[GGA-PBEsol] Mg2Na2PAs [P4mm, tetragonal]: electron effective mass = 0.15 m_e